First-principles data

Q: What does HSE06 hybrid DFT give for a Co dopant on an Ir site (CoIr) in Ir3Ba2O9 (I23) (site fraction 1/6) (remark: doubtful: the cells may be in different spin or electronic states, so their differences needn't come from the stated change)?
A: The ΔE_sub is -1.84 eV.

Q: What does r2SCAN meta-GGA give for an Ir dopant on a Si site (IrSi) (4-fold site) in benitoite-type BaSi4O9 (site fraction 1/8)?
A: The ΔE_sub is 8.96 eV.

Task: estimate the optB88-vdW result for a Cd dopant on an Al site (CdAl) in AlIn4Sb5 (I-4) (site fraction 1/4) (remark: doubtful: it includes the strain energy of another functional's geometry).
Answer: ΔE_sub 0.70 eV

Task: estimate the r²SCAN+SOC result for a B dopant on a N site (BN) (next to 2 Hf, 2 Nb and 2 Ti) in NbTi2HfN4 (Cmmm) (site fraction 1/16) (remark: doubtful: it includes the strain energy of another functional's geometry).
Answer: ΔE_sub 1.97 eV

Task: estimate the GGA-PBEsol result for a Pd dopant on a Pt site (PdPt) in AgPt2 (I4/mmm) (site fraction 1/18).
Answer: ΔE_sub -0.12 eV

Q: What does GGA-PBEsol give for Cl substituting for I (site 3 of 3) in Ba4PI5 (P-1) (1 in 15)?
A: The ΔE_sub is -0.90 eV.

Task: estimate the DFT-LDA result for a Ni dopant on a Cu site (NiCu) (6-fold site) in Cu4PtSr (P-6m2) (site fraction 1/24) (remark: doubtful: it includes the strain energy of another functional's geometry).
Answer: ΔE_sub 0.21 eV

Q: What does DFT-LDA give for a Te dopant on a Se site (TeSe) (6-fold site) in ZrSc6Se8 (I4/mmm) (site fraction 1/16)?
A: The ΔE_sub is 1.45 eV.